First-principles data

HSE06 gives BiNaSe2 (R-3m) a volume of 26.9 Å³ per atom.
LAK gives Ga2OsTi (F-43m) a volume of 14.9 Å³ per atom.
vdW-DF-cx predicts that PdIn2 (I4/mcm) (+1.6% biaxial strain in the (100) plane, other dimensions held) (remark: doubtful) has a density of states within about 0.2 eV of the Fermi level of 0.387 states/eV per atom.
HSE06 predicts that CaAlLaAg (P4mm) has a bulk modulus of 42 GPa.
MN15 gives SrAl2Te4 (P4/nbm) a calculated band gap of 3.54 eV.
HSE06 predicts that AlInK2O4 (P2/m) has a calculated smallest direct gap of 4.645 eV.
PBEsol gives SbZn2 (P6_3/mmc) a formation energy of 0.15 eV per atom.
PET-OMat-S (machine-learned potential) predicts that SbGa3P4 (P3m1) has a lowest optical phonon at the zone centre (negative if imaginary) of 36.43 cm⁻¹.
MACE-MPA-0 (machine-learned potential) predicts that Au2Pd3Zr (Cmmm) ((001) plane strained biaxially by +2%, remaining dimensions unchanged) has an energy relative to the unstrained cell of 13.32 meV/atom and a mean in-plane stress, positive in tension of 5.907 GPa.
rVV10 predicts that CdPdTi6 (Pm-3) has a density of states within about 0.2 eV of the Fermi level of 1.441 states/eV per atom.
PBEsol predicts that Sc2HfO (P63/mmc) has a density of 7.127 g/cm³, a mean distance to the nearest neighbour of 2.453 Å, a lattice constant a of 3.144 Å, a lattice constant c of 15.48 Å and a mean distance from the Hf site to its 12 nearest neighbours of 3.152 Å.
r²SCAN gives Cu3Au-type Ni3Pt (under biaxial strain of +1% in the (001) plane) a lowest optical phonon at the zone centre (negative if imaginary) of 145.7 cm⁻¹.
HSE06 gives VW3 (Immm) a density of states within about 0.2 eV of the Fermi level of 0.306 states/eV per atom and a mean Fermi velocity of 8.151 10⁵ m/s.
r²SCAN predicts that HfPt (P4/nmm) has a formation energy of -0.96 eV per atom. As measured, HfPt (phase not stated) has a formation enthalpy of -226.7 kJ/mol (crystal structure not reported).
r²SCAN predicts that Mg3CdTe4 (P-43m) has a density of 4.230 g/cm³, a mean distance to the nearest neighbour of 2.804 Å, a lattice constant a of 6.488 Å, a mean distance from Cd to its 4 nearest neighbours of 2.843 Å and a mean distance from Mg to its 4 nearest neighbours of 2.799 Å.
MS0 gives MoGeO2 (C2/m) (on the lattice of MoSnO2) a density of states within about 0.4 eV of the Fermi level of 0.440 states/eV per atom and a largest spin moment on one atom of 2.079 μB.
HSE06 predicts that Al2CaGeO8Si (P3) (remark: doubtful: it includes the strain energy of another functional's geometry) has an energy of mixing from CaAl2Si2O8 and CaAl2Ge2O8 in the P-3 structure of 5.422 meV/atom.
r2SCAN+SOC gives AgNi4Zr (F-43m) (under biaxial strain of -1.2% in the (001) plane) a volume of 12.8 Å³ per atom.
HISS gives Mn2PdV3 (P4/mmm) a volume of 12.3 Å³ per atom.
PBEsol predicts that InTi3Zn2 (P4/mmm) has an elastic constant C33 of 166.0 GPa, an elastic constant C44 of 95.59 GPa, a Poisson's ratio (Hill average) of 0.294, a longitudinal speed of sound in a polycrystal of 5.355 km/s, a transverse speed of sound in a polycrystal of 2.893 km/s and an elastic Debye temperature of 381.2 K.
PBEsol predicts that Pb2HfTiO6 (Imm2) has a transverse speed of sound in a polycrystal of 2.364 km/s and an elastic Debye temperature of 326.7 K.
mBEEF gives C2Ta3 (P4/mbm) a volume of 11.7 Å³ per atom.
mBJ predicts that TiSiC2 (P-4m2) (-2% uniaxial strain along [001]) has a calculated band gap of 1.11 eV.
PET-MAD-S 1.6+D3(BJ) (machine-learned potential) gives N4Sc2W (Fddd) a shear modulus (Hill average) of 56.96 GPa, a Young's modulus (Hill average) of 151.8 GPa, a Poisson's ratio (Hill average) of 0.332, a longitudinal speed of sound in a polycrystal of 6.107 km/s, a transverse speed of sound in a polycrystal of 3.060 km/s and an elastic Debye temperature of 436.2 K.